DFT results

r²SCAN+rVV10 gives RbTl2AuO2 (space group Pnnm) a main component V_zz of the EFG tensor at Rb of -8.97 ×10²¹ V/m², an EFG asymmetry parameter η at the Rb site of 0.97, a modulus of the rubidium nuclear quadrupole coupling e²Qq/h of 29.0 MHz, a highest zero-field quadrupole resonance frequency of the Rb nuclei of 16.6 MHz, a main component V_zz of the EFG tensor at Tl of 47.6 ×10²¹ V/m² and an EFG asymmetry parameter η at the Tl site of 0.24.
DFT (r2SCAN) gives hexagonal Au5Rb (space group P6/mmm) a main component V_zz of the EFG tensor at Rb of 4.59 ×10²¹ V/m², an EFG asymmetry parameter η at the Rb site of 0.00, a modulus of the rubidium nuclear quadrupole coupling e²Qq/h of 14.8 MHz and a highest zero-field quadrupole resonance frequency of the Rb nuclei of 7.40 MHz.